{"compound": "Ti2ScNa3Se6", "space_group": "C2/m", "method": "DFT (r2SCAN)", "effective mass of holes in the a direction [m_0]": 6.3, "hole effective mass along [010] [m_0]": 43}
{"compound": "Ge3SbSe6", "space_group": "P21/m", "method": "r2SCAN+rVV10", "Ge 4s partial density of states at the Fermi level per eV per Ge atom": 0.13, "Ge 4p partial density of states at the Fermi level per eV per Ge atom": 0.042, "Sb 5s partial density of states at the Fermi level per eV per Sb atom": 0.019, "Sb 5p partial density of states at the Fermi level per eV per Sb atom": 0.090, "Se 4p partial density of states at the Fermi level per eV per Se atom": 0.19}
{"compound": "LaCaSbTe", "space_group": "R3m", "method": "r2SCAN+rVV10", "formation energy relative to the convex hull [meV per atom]": 62, "atomisation energy per atom [eV/atom]": 4.60, "density [g/cm³]": 5.26, "formation energy per atom including spin-orbit coupling [eV/atom]": -1.659}
{"compound": "Ga2HfCl6", "space_group": "P-31m", "method": "r2SCAN+rVV10", "electron effective mass for density of states calculations [m_0]": 9.8, "effective conduction band density of states (300 K) [per cm³]": 7.7e+20, "spacing of the two lowest CBs [eV]": 0.00, "hole effective mass m_p* [m_0]": 0.74, "hole density-of-states effective mass [m_0]": 1.0, "300 K effective density of valence-band states N_V [per cm³]": 2.6e+19}
{"compound": "ScGe", "space_group": "Pnma", "method": "DFT (r2SCAN)", "resistivity–mean free path product along the worst axis [×10⁻¹⁶ Ω m²]": 53.6}
{"compound": "RuIrF6", "space_group": "P312", "method": "DFT (r2SCAN)", "electron effective mass for density of states calculations [m_0]": 27, "effective conduction band density of states (300 K) [per cm³]": 3.6e+21, "separation between the lowest conduction band and the next one of the same spin [eV]": 0.66, "hole effective mass m_p* [m_0]": 6.9, "hole density-of-states effective mass [m_0]": 9.4, "300 K effective density of valence-band states N_V [per cm³]": 7.2e+20}
{"compound": "Cu3GaS4", "space_group": "I-42m", "method": "DFT (r2SCAN)", "remark": "metallic, and in good metals electrons carry most of the heat", "electronic thermal conductivity from the Wiedemann–Franz law at 300 K [W/m-K]": 26, "B/G": 3.33, "longitudinal elastic wave velocity (v_l) [km s⁻¹]": 5.24, "transverse sound velocity [km s⁻¹]": 2.43, "mean sound speed [km s⁻¹]": 2.74, "Debye temperature [K]": 311, "κ_ph,min [W/m-K]": 0.82}
{"compound": "SrZr3N4", "space_group": "R-3m", "method": "hybrid DFT (HSE06)", "calculated bandgap [eV]": 0.00}
{"compound": "RhCoYSi2", "space_group": "I-4m2", "method": "DFT (r2SCAN)", "Bader partial charge averaged over Y sites [e]": 1.75, "Bader partial charge averaged over Co sites [e]": -0.41, "Bader partial charge averaged over Rh sites [e]": -1.41, "Bader partial charge averaged over Si sites [e]": 0.04}
{"compound": "Au2RhSc8", "space_group": "C2/m", "method": "DFT (r2SCAN)", "resistivity–mean free path product along the worst axis [×10⁻¹⁶ Ω m²]": 61.4, "degree of spin polarization of the current [%]": 66}
{"compound": "Ac2H4Se", "space_group": "R-3m", "method": "r2SCAN shifted to the HSE06 gap", "direct absorption onset at α = 1 μm⁻¹ [eV]": 3.85, "calculated offset of the absorption onset above the band gap [eV]": 0.30, "direct absorption onset at α = 10 μm⁻¹ [eV]": 4.27, "α at 589 nm (direct transitions only) [per μm]": 0.00, "limiting efficiency of a 0.5-micrometre-thick solar cell based on the direct absorption spectrum [%]": 0.4}
{"compound": "Ag4TeF10", "space_group": "I4/m", "method": "DFT (r2SCAN)", "magnetic moment per atom [μ_B/atom]": 0.13}